With r2SCAN, we obtain for an In atom (bonded to 5 O; 3.76 Å from the defect) at an O vacancy (charge +2; the missing O was bonded to 1 In and 2 Ga; nearest metals Ga at 1.9 Å, In at 2.5 Å, Ga at 2.7 Å, In at 3.4 Å and Ga at 3.5 Å) in amorphous In-Ga mixed oxide with a molar In-to-Ga ratio of 1:1 (remark: such values missed their lab check, which had only other elements; a learned potential made the glass; includes a lasting rearrangement of the glass; the sign means little, as η is near 1) a ¹¹⁵In quadrupolar coupling constant C_Q of -190 MHz and an asymmetry parameter of the nuclear quadrupole interaction of 0.90.
Calculations on Cu2HfIn (space group #225) (grain-boundary-free, perfectly rough surfaces (p = 0), orientationally averaged) with r2SCAN + SOC + a Boltzmann size-effect model (remark: not checked against measurements; its bulk resistivity comes from a calculation that missed its lab check) yield a film resistivity ρ at t = 5 nm, T = 295 K of 25.3 uOhm cm, a film resistivity ρ at t = 10 nm, T = 295 K of 19.2 uOhm cm, a film resistivity ρ at t = 20 nm, T = 295 K of 16.0 uOhm cm and a film resistivity ρ at t = 50 nm, T = 295 K of 14.1 uOhm cm.
With BEEF-vdW on rev-vdW-DF2 geometries, we obtain for an ordered monolayer of the alcohol C10H5F17O (R-OH → RO* + H*, R = 1H,1H,2H,2H-perfluorodecyl, H* on a surface anion) on clean α-Al2O3(0001) surface (2-molecule cell, 2.04 molecules/nm²) (remark: not checked against measurements; a surface atom has sunk, which raises the work function, and another form may be as low) an average reaction energy per adsorbate (uncoated surface and gas as reference, negative = favourable) of -2.78 eV.
Calculations on an O atom (bonded to 1 Ga and 2 Zn at 1.84 to 1.95 Å) in low-density non-crystalline InGaZnO4 (mass density 5.24 g/cm³) (sample 7, generated by quenching, no defect introduced) with LAK on r2SCAN geometries (remark: such values missed their lab check; a learned potential made the glass) yield a C_Q (e²qQ/h) of ¹⁷O of 5.12 MHz.
Calculations on Se-substitutional Ag in freestanding ML 2H-MoSe2 with rev-vdW-DF2 (remark: a lower bound, as the guest's own compounds aren't counted; not checked against measurements) yield a neutral dopant formation energy in Mo-rich conditions with fcc Ag as the dopant reference of 2.14 eV and a neutral dopant formation energy in Se-rich conditions with fcc Ag as the dopant reference of 3.07 eV.
With RPBE, we obtain for Co on Ni's site at the 1/2⟨110⟩ edge dislocation in Ni (space group Fm-3m) (Burgers vector 1/2⟨110⟩, line along ⟨112⟩, glide plane (111), one defect per 8.7 Å of line) a nearest-neighbor distance of Co at the dislocation core of 2.43 angstrom, a net charge of Co at the dislocation core from Löwdin population analysis of 0.30 e, a Hirshfeld magnetic moment of Co at the dislocation core of 1.86 μ_B, a distance of the lowest-energy site from the dislocation core centre of 1.2 angstrom and a percentage excess in Voronoi volume at its preferred site in the pristine core of 5.1 %.
With r2SCAN, we obtain for an In atom (bonded to 5 O; to 6 O without the defect; 2.82 Å from the defect) at interstitial H (charge +1; as a hydroxyl; nearest metals Zn at 2.5 Å, In at 2.7 Å, In at 2.8 Å, In at 3.2 Å and In at 3.2 Å) in amorphous In-Ga-Zn-O (In:Ga:Zn = 2:1:1) (remark: not checked against measurements; a learned potential made the glass; without the cell's charged background, about 0.2 eV higher per unit of positive charge; with the core hole its sign may differ) an In 1s binding energy shift without final-state effects, relative to the In average in the defect-free film of 0.80 eV and a change in the atom's initial-state In 1s binding energy on introducing the defect of 0.30 eV.
Calculations on the reaction 2 Ni(CO)4(g) + 1/2 Si2H6(g) → Ni2Si(s) + 8 CO(g) + 3/2 H2(g) with rev-vdW-DF2 (remark: this method missed its lab check, putting depositions too far uphill) yield a reaction energy from total electronic energies of 3.81 eV, a Gibbs free energy change at 200 °C for gaseous reactants and products each at 1 bar of -1.01 eV, a Gibbs free energy change at 300 °C for gaseous reactants and products each at 1 bar of -1.92 eV and a Gibbs free energy change at 400 °C for gaseous reactants and products each at 1 bar of -2.83 eV.